Calculated properties

thermal ALD of iridium on (111)-oriented iridium by consecutive exposures to Ir(C₂H₄)₂(acetylacetonate), O₂ and CH₃OH, doses: 10 Pa for 2 s then 100 Pa for 10 s then 100 Pa for 10 s, with 5 s purges, acac: acetylacetonate
functional: a mean-field microkinetic model on r2SCAN+rVV10//rev-vdW-DF2 (worse than guessing on published processes)
remark: this model missed its lab check; depends on steps whose barriers are unknown; the model has no sink for the precursor's carbon, so any that stays limits growth; no growth of Ir, with solid C favoured; that may be false, as this functional puts deposition too far uphill; not yet steady
net number of Ir atoms deposited per unit area per cycle at 100 °C: 0.014 atoms/nm²

IrCl₃/SiH₃Cl thermal ALD process for IrSi on Si-terminated IrSi(011) (b < a < c), doses: 10 Pa for 2 s then 100 Pa for 10 s, with 5 s purges
functional: a mean-field microkinetic model on r2SCAN+rVV10//rev-vdW-DF2 (worse than guessing on published processes)
remark: this model missed its lab check; growth from the precursor alone may be false; some by-products' volatility is assumed; saturation is unsure, as dense layers rebuild the surface; unlimited, CVD-like growth from an endless supply of gas
net number of Ir atoms deposited per unit area per cycle at 400 °C: 1300 atoms/nm²
net number of Si atoms deposited per unit area per cycle at 400 °C: 1400 atoms/nm²